Computed values

## non-crystalline Ta2O5 carrying 4.7 OH per nm² of surface, Cl atom (bonded to Hf; accepting an H bond from O; one of 3 alike) of intact adsorbed HfCl4, adsorption density 0.79 nm⁻²
r²SCAN on r²SCAN+rVV10 geometries results
remark: one small patch, and a learned potential made the glass; the surface is metastable, as it has a lower form
net Bader charge of the chlorine atom in the ground state: -0.66 e
final-state Bader charge of Cl, including the core-hole charge: 0.06 e
Bader electrons gained by the adsorbate upon core-hole creation (overestimates the charge transfer): 0.17
full span of initial-state Cl 2p3/2 XPS shifts within the set of like atoms (highest − lowest): 0.08 eV

## bare (111)-oriented aluminum surface, Cl atom (in Cl5Si2; bonded to Si, and to Al of the surface) of reacted Si2Cl6 (split into Cl5Si2 (on Al) and Cl (on Al)), adsorption density 0.91 nm⁻²
r²SCAN on r²SCAN+rVV10 geometries results
remark: other products may be lower
net Bader charge of the chlorine atom in the ground state: -0.80 e
final-state Bader charge of Cl, including the core-hole charge: -0.13 e
Bader electrons gained by the adsorbate upon core-hole creation (overestimates the charge transfer): 0.47

## Ir(111), with a quarter layer of O in fcc hollows (2×2), Cl atom (bonded to Si) of intact adsorbed SiMe2Cl2, coverage 0.98 per nm²
r²SCAN on r²SCAN+rVV10 geometries results
remark: at best metastable, as a reacted form is lower; the hole is probably overscreened in this small cell
final-state Bader charge of Cl, including the core-hole charge: -0.05 e
Bader electrons gained by the adsorbate upon core-hole creation (overestimates the charge transfer): 0.39

## surface-hydroxylated bixbyite-structured In2O3(111) bearing 3.4 bridge-bonded OH per nm², Cl atom (in AlCl2; bonded to Al; accepting an H bond from O) of the adsorbed product of the step O-H* + AlCl3 → O-AlCl2* + HCl, adsorption density 0.56 nm⁻²
r²SCAN on r²SCAN+rVV10 geometries results
remark: the product may have lower forms
net Bader charge of the chlorine atom in the ground state: -0.82 e
final-state Bader charge of Cl, including the core-hole charge: 0.01 e
Bader electrons gained by the adsorbate upon core-hole creation (overestimates the charge transfer): 0.13

## bare (111)-oriented palladium surface, Cl atom (bonded to 3 Pd of the surface) of reacted ClF3 (split into Cl (on Pd) and 3 × F (on Pd)), adsorption density 0.95 nm⁻²
r²SCAN on r²SCAN+rVV10 geometries results
remark: other products may be lower
net Bader charge of the chlorine atom in the ground state: -0.35 e
final-state Bader charge of Cl, including the core-hole charge: 0.02 e
Bader electrons gained by the adsorbate upon core-hole creation (overestimates the charge transfer): 0.65

## clean InP(110) surface, Cl atom (bonded to In of the surface) of reacted SiCl4 (split into Cl3Si (on P) and Cl (on In)), adsorption density 0.68 nm⁻²
r²SCAN on r²SCAN+rVV10 geometries results
remark: other products may be lower
net Bader charge of the chlorine atom in the ground state: -0.63 e
final-state Bader charge of Cl, including the core-hole charge: 0.06 e
Bader electrons gained by the adsorbate upon core-hole creation (overestimates the charge transfer): 0.27

## hydroxylated monoclinic HfO2(001), with 7.6 bridging OH per nm², Cl atom (bonded to Hf, and to Hf of the surface; accepting an H bond from O) of intact adsorbed HfCl4, coverage 0.95 per nm²
r²SCAN on r²SCAN+rVV10 geometries results
remark: partly dissociated, with a bond stretched by over 18%
net Bader charge of the chlorine atom in the ground state: -0.66 e
final-state Bader charge of Cl, including the core-hole charge: 0.03 e
Bader electrons gained by the adsorbate upon core-hole creation (overestimates the charge transfer): 0.20

## bare Si0.5Ge0.5(100), with buckled dimers (p(2×2)), Cl atom (in Cl5Si2; bonded to Si; Cl-Si 2.07 Å; one of 4 alike) of reacted Si2Cl6 (split into Cl5Si2 (on Ge) and Cl (on Si)), coverage 0.82 per nm²
r²SCAN on r²SCAN+rVV10 geometries results
remark: one random arrangement of the alloy; other products may be lower
net Bader charge of the chlorine atom in the ground state: -0.75 e
final-state Bader charge of Cl, including the core-hole charge: -0.04 e
Bader electrons gained by the adsorbate upon core-hole creation (overestimates the charge transfer): 0.30
full span of initial-state Cl 2p3/2 XPS shifts within the set of like atoms (highest − lowest): 0.20 eV

## HfN (Fm-3m), Cl_i defect, most stable site, Cl takes a site of N and pushes that atom out, Cl next to 4 N and 6 Hf, host N displaced off the lattice sites
r2SCAN results
QTAIM atomic charge q(Cl): -0.91 e
chlorine atomic volume V from Bader partitioning: 15.2 Å^3

## bare monoclinic-phase ZrO2 (-111) substrate, Cl atom (bonded to Si, and to Zr of the surface; one of 3 alike) of intact adsorbed Si2Cl6, adsorption density 0.75 nm⁻²
r²SCAN on r²SCAN+rVV10 geometries results
remark: at best metastable, as a reacted form is lower
net Bader charge of the chlorine atom in the ground state: -0.71 e
final-state Bader charge of Cl, including the core-hole charge: -0.01 e
Bader electrons gained by the adsorbate upon core-hole creation (overestimates the charge transfer): 0.18
full span of initial-state Cl 2p3/2 XPS shifts within the set of like atoms (highest − lowest): 0.36 eV

## hydroxylated wurtzite ZnO(0001) surface with 5.6 OH per nm² in bridge sites, Cl atom (in AlCl2; bonded to Al) of reacted AlCl3 (split into AlCl2 (on O and Zn) and Cl (on Zn)), adsorption density 0.92 nm⁻²
r²SCAN on r²SCAN+rVV10 geometries results
remark: the slab has an unscreened polarization field; other products may be lower
net Bader charge of the chlorine atom in the ground state: -0.82 e
final-state Bader charge of Cl, including the core-hole charge: 0.04 e
Bader electrons gained by the adsorbate upon core-hole creation (overestimates the charge transfer): 0.16

## a-Si3N4 carrying 4.3 F and 4.3 NH per square nanometre, Cl atom (bonded to Hf; one of 4 alike) of intact adsorbed HfCl4, adsorption density 0.86 nm⁻²
r²SCAN on r²SCAN+rVV10 geometries results
remark: one small patch, and a learned potential made the glass; the surface is metastable, as it has a lower form
net Bader charge of the chlorine atom in the ground state: -0.62 e
final-state Bader charge of Cl, including the core-hole charge: 0.09 e
Bader electrons gained by the adsorbate upon core-hole creation (overestimates the charge transfer): 0.09
full span of initial-state Cl 2p3/2 XPS shifts within the set of like atoms (highest − lowest): 0.58 eV

## clean α-Al2O3(1-102), Cl atom (bonded to Al of the surface) of reacted SiMe3Cl (split into C3H9Si (on O) and Cl (on Al)), adsorption density 0.82 nm⁻²
r²SCAN on r²SCAN+rVV10 geometries results
remark: other products may be lower
net Bader charge of the chlorine atom in the ground state: -0.82 e
final-state Bader charge of Cl, including the core-hole charge: 0.00 e
Bader electrons gained by the adsorbate upon core-hole creation (overestimates the charge transfer): 0.14

## bare Co(0001), Cl atom (in Cl3OW; bonded to W, and to Co of the surface) of reacted WOCl4 (split into Cl3OW (on Co) and Cl (on Co)), coverage 1.19 per nm²
r²SCAN on r²SCAN+rVV10 geometries results
remark: other products may be lower
net Bader charge of the chlorine atom in the ground state: -0.53 e
final-state Bader charge of Cl, including the core-hole charge: -0.02 e
Bader electrons gained by the adsorbate upon core-hole creation (overestimates the charge transfer): 0.70

## one additional Cl atom incorporated in an amorphous Ta4N5 matrix, in one cell, at the most stable site, with nearby atoms Ta 2.48, Ta 2.54, Ta 2.59, Ta 2.64, Ta 2.67, N 2.76, N 2.81 Å away
r2SCAN results
remark: a most stable site has a host atom moved to another place, and a lower one may have been missed; a learned potential made the glass
atoms-in-molecules (AIM) net charge on the Cl atom: -0.77 e
approximate partial molar volume of chlorine (per atom): 10.8 Å^3
largest single-atom displacement in the host matrix (species: N): 3.48 Å

## bare (110)-oriented molybdenum surface, Cl atom (bonded to 3 Mo of the surface; one of 2 alike) of reacted AlMeCl2 (split into CH3Al (on Mo) and 2 × Cl (on Mo)), adsorption density 0.89 nm⁻²
r²SCAN on r²SCAN+rVV10 geometries results
remark: other products may be lower
net Bader charge of the chlorine atom in the ground state: -0.65 e
final-state Bader charge of Cl, including the core-hole charge: -0.13 e
Bader electrons gained by the adsorbate upon core-hole creation (overestimates the charge transfer): 0.53